| crystal | space group | system | functional | remark | result |
|---|---|---|---|---|---|
| BaRu4Sb12 | Im-3 | Os substituting for Ru, 1 in 8 | GGA-PBEsol | - | density of states within about 0.4 eV of the Fermi level 0.641 states/eV per atom |
| orthorhombic Cd3STe2 (010) | Imm2 | 13.3 Å thick film | r²SCAN | - | electron affinity 4.11 eV |
| tetragonal CaRhNiSi2 (100) | I-4m2 | 5.9 Å thick film | GGA-PBEsol | - | surface energy 1.63 J/m² |
| hexagonal Y3IrCu2Al3 | P-62m | - | OFR2 | - | formation energy -0.62 eV per atom |
| tetragonal ScHfSn (100) | P4/nmm | 12.5 Å thick film | HSE | - | theoretical band gap 0.00 eV |
| monoclinic NiAgCuAl4 | Pm | - | SevenNet-0 (machine-learned potential) | - | shear modulus (Hill average) 18.39 GPa; Young's modulus (Hill average) 52.19 GPa; highest zone-centre vibration of the computed cell 345.3 cm⁻¹; energy of mixing from Ag2CuAl4 and Ni2CuAl4 in the R3m structure 25.02 meV/atom; Poisson's ratio (Hill average) 0.419; longitudinal speed of sound in a polycrystal 4.949 km/s |
| orthorhombic FeCo3Pd3 (100) | Imm2 | 4.0 Å thick film | r²SCAN | - | magnetic moment 1.48 μB per atom |
| CoCuInBi | Pmc21 | (110) surface, 16.1 Å film | r²SCAN | doubtful: it includes the strain energy of another functional's geometry | surface energy 0.35 J/m² |